{"compound": "BaCuIn₃", "space_group": "I4mm, #107", "method": "DFT (r2SCAN)", "ε1 at 633 nm": -5.7, "imaginary dielectric function ε2(633 nm)": 15}
{"compound": "LaInAs", "space_group": "P4/nmm, #129", "method": "r²SCAN+rVV10", "ε1 at 633 nm": 4.7, "imaginary dielectric function ε2(633 nm)": 7.1}
{"compound": "Ba₂Mg₄Ge₃Bi", "space_group": "P-4m2, #115", "method": "DFT (r2SCAN)", "ε1 at 633 nm": 14, "imaginary dielectric function ε2(633 nm)": 13}
{"compound": "Pt₄Cu₅Ag", "space_group": "Pmmm, #47", "method": "DFT (r2SCAN)", "ε1 at 633 nm": -7.7, "imaginary dielectric function ε2(633 nm)": 18}
{"compound": "MoRhIr₄", "space_group": "Cmmm, #65", "method": "DFT (r2SCAN)", "ε1 at 633 nm": -17, "imaginary dielectric function ε2(633 nm)": 47}
{"compound": "Mg5Pd6Ga", "space_group": "Immm", "method": "DFT (r2SCAN)", "ε1 at 633 nm": -8.8, "imaginary dielectric function ε2(633 nm)": 6.5}
{"compound": "Y₂Pt₅Zn₅", "space_group": "Pmmm, #47", "method": "DFT (r2SCAN)", "ε1 at 633 nm": -8.5, "imaginary dielectric function ε2(633 nm)": 11}
{"compound": "Sc₃Pt₂Ga", "space_group": "P4/mmm, #123", "method": "DFT (r2SCAN)", "ε1 at 633 nm": -4.7, "imaginary dielectric function ε2(633 nm)": 13}
{"compound": "Hf₃Zr₇Ga₃Sb₃", "space_group": "P-62m, #189", "method": "DFT (r2SCAN)", "ε1 at 633 nm": 4.4, "imaginary dielectric function ε2(633 nm)": 21}
{"compound": "BaNbS₄", "space_group": "C2/c, #15", "method": "r²SCAN+rVV10", "ε1 at 633 nm": 6.0, "imaginary dielectric function ε2(633 nm)": 3.2}
{"compound": "Th₃Ni₂B₂C₃", "space_group": "I4/mmm, #139", "method": "DFT (r2SCAN)", "ε1 at 633 nm": 8.0, "imaginary dielectric function ε2(633 nm)": 15}
{"compound": "YMgAgZn", "space_group": "F-43m", "method": "DFT (r2SCAN)", "ε1 at 633 nm": -3.9, "imaginary dielectric function ε2(633 nm)": 7.5}
{"compound": "YSc₃Se₄", "space_group": "Cmmm, #65", "method": "DFT (r2SCAN)", "ε1 at 633 nm": -3.7, "imaginary dielectric function ε2(633 nm)": 2.5}
{"compound": "YSc2MgPt2", "space_group": "P-3m1", "method": "DFT (r2SCAN)", "ε1 at 633 nm": -3.5, "imaginary dielectric function ε2(633 nm)": 12}
{"compound": "Pd₃CuAl₄", "space_group": "R3, #146", "method": "DFT (r2SCAN)", "ε1 at 633 nm": 0.62, "imaginary dielectric function ε2(633 nm)": 17}
{"compound": "MnFeCoGe", "space_group": "F-43m", "method": "DFT (r2SCAN)", "ε1 at 633 nm": 4.5, "imaginary dielectric function ε2(633 nm)": 20}